crystal	space group	theory	incompressibility [GPa]
tetragonal Sc₄Ge₂O	I4/mmm, No. 139	MACE-MPA-0 (machine-learned potential)	80
monoclinic V₄Co₅Pd	Cm, No. 8	PET-OMat-S (machine-learned potential)	196
monoclinic Sr₅N₂S₂	C2/m, No. 12	DFT (r2SCAN)	52
Ca5MgS6	C2/m	SevenNet-l3i5 (machine-learned potential)	58
orthorhombic Ba₂F₅	Ibam, No. 72	hybrid DFT (HSE06)	57
KRbCo4Se4	Cmmm	MACE-MPA-0 (machine-learned potential)	34
Sc6HfZrO2	Cm	DFT-PBEsol	93
orthorhombic Au₂GaSn₂	Cmc2₁, No. 36	DFT-PBEsol	71
Hg5Se2Te3	I-4m2	PET-MAD-S 1.6 (machine-learned potential)	41
rhombohedral BaSrCl₄	R3̄m, No. 166	DFT-PBEsol	36
Pb3STe2	C2/m	MACE-MPA-0 (machine-learned potential)	41
monoclinic Nb₄CoRu₃Al₂	C2, No. 5	PET-OMat-S (machine-learned potential)	188
rhombohedral CaPdCuZn	R3m, No. 160	DFT-PBEsol	57
tetragonal Ca₂LaY	P4mm, No. 99	DFT-PBEsol	25
orthorhombic Nb₃W₆Ta₂Mo	Immm, No. 71	PET-OMat-S (machine-learned potential)	240
tetragonal PtCu₄	I4/m, No. 87	DFT-PBEsol	191